First-principles data

[BLYP] Ir8Ta (110) surface (space group I4/mmm, no. 139), 11.6 Å film: work function = 4.60 eV